Computed values

Task: estimate the r²SCAN+rVV10 result for Ba2MgB6O12 (R-3).
Answer: net magnetization 0.00 Bohr magnetons per atom

Task: estimate the r²SCAN+rVV10 result for Rb3SbTe4 (P1, #1).
Answer: mean atomic volume 40.6 Å3/atom

Task: estimate the VASP (PBEsol with hybrid band edges) result for aluminum-doped silicon with a dopant concentration of 10^19.4 cm⁻³, grown at 1200 °C under a hydrogen partial pressure of 10^−3.5 bar.
Answer: log10 p (cm^-3) 19.40, log10 of the solubility limit in cm⁻³ 19.59 and supersaturation (μ − μ_sat) -0.0844 eV

Task: estimate the DFT (r2SCAN) result for WYN3 (Ima2, #46).
Answer: mean atomic volume 12.1 Å3/atom